With r²SCAN, we obtain for LaCo2GeN (space group Cmcm, orthorhombic) (remark: metallic, and in good metals electrons carry most of the heat) a Pugh's ratio B/G of 1.72, a longitudinal wave velocity of 5.42 km s⁻¹, a shear sound velocity of 3.10 km s⁻¹, a Debye sound velocity vD of 3.45 km s⁻¹, a T_Debye of 418 K and a κ_min of 1.1 W/m-K.

Calculations on Sr2PtP2 (space group C2/m, monoclinic) with r²SCAN (remark: metallic, and in good metals electrons carry most of the heat) yield a Pugh's ratio B/G of 1.74, a longitudinal wave velocity of 4.48 km s⁻¹, a shear sound velocity of 2.56 km s⁻¹, a Debye sound velocity vD of 2.84 km s⁻¹, a T_Debye of 294 K and a κ_min of 0.65 W/m-K.

With r²SCAN, we obtain for Gd2CI (space group P6_3/mmc, hexagonal) (remark: metallic, and in good metals electrons carry most of the heat) a Pugh's ratio B/G of 1.49, a longitudinal wave velocity of 3.98 km s⁻¹, a shear sound velocity of 2.37 km s⁻¹, a Debye sound velocity vD of 2.62 km s⁻¹, a T_Debye of 272 K and a κ_min of 0.59 W/m-K.

With r²SCAN, we obtain for Sc2MgAu2 (space group P4/mbm) (remark: metallic, and in good metals electrons carry most of the heat) a Pugh's ratio B/G of 3.14, a longitudinal wave velocity of 4.05 km s⁻¹, a shear sound velocity of 1.91 km s⁻¹, a Debye sound velocity vD of 2.15 km s⁻¹, a T_Debye of 235 K and a κ_min of 0.59 W/m-K.